- Y in place of Hf at the 180° domain wall on (100) in polar orthorhombic (Pca21) HfO2, with the tetragonal pattern reversed and the polar layers in register, charge -1, defect at (0, 0, 0) of the non-polar parent's cell, one defect per 51 Å² of wall: r2SCAN+rVV10 shortest yttrium bond at the most stable domain-wall position 2.15 Å, q_Bader(Y) at the most stable domain-wall site 2.24 e, minimum Y bond length in the lower-energy domain 2.15 Å, Bader charge on Y in the energetically favored domain 2.24 e
- Y_Hf–V_O pair at the 180° domain wall lying in the (010) plane of the polar o-phase (Pca2₁) of Hf0.5Zr0.5O2, with the tetragonal pattern reversed and the polar layers in register, which is locally Pbca, cations ordered in planes that alternate along c, charge +1, defect at (0, 0, 0) and (-0.25, -0.25, -0.25) of the non-polar parent's cell, 3-fold O site, one defect per 53 Å² of wall: r2SCAN+rVV10 shortest yttrium bond at the most stable domain-wall position 2.23 Å, q_Bader(Y) at the most stable domain-wall site 2.27 e, minimum Y bond length in the lower-energy domain 2.23 Å, Bader charge on Y in the energetically favored domain 2.27 e